Simulation summary

Compound & Symmetry & System & Functional & Result & experimental value \\
\hline
Gd$_{2}$Ge$_{3}$N$_{4}$O$_{3}$ & P$\bar{4}$2$_{1}$m, no. 113 & - & PBE+U & magnetic moment 1.17 μB/atom & - \\
Ga$_{2}$AlP$_{3}$ & I$\bar{4}$m2, no. 119 & - & GFN1-xTB (tight binding) & atomic volume 22.1 Å³ per atom & - \\
CoNiAl$_{2}$ & Pmm2, no. 25 & +0.5% strain applied along the [001] axis & PET-MAD-S 1.6 (machine-learned potential) & atomic volume 12.0 Å³ per atom & - \\
orthorhombic perovskite barium metatitanate & - & - & GGA-PBEsol & CBM effective mass 0.70 m₀ & BaTiO3 (P4mm): electron mass = 6.5 m_e \\
Pt$_{2}$Hg$_{3}$Sn & R3m, no. 160 & - & PET-MAD-S 1.6 (machine-learned potential) & ΔH$_{f}$ -0.14 eV per atom & - \\
In5GaN6 & P31m & - & GFN1-xTB (tight binding) & B$_{0}$ 80 GPa & - \\
Hg$_{6}$SSe$_{5}$ & R3, no. 146 & - & SevenNet-l3i5 (machine-learned potential) & lowest optical-branch frequency at the BZ center (negative for an imaginary mode) 21.34 1/cm & - \\
FeNi5 & P-3m1 & - & vdW-DF-C09 & magnetic moment 0.95 μB/atom & - \\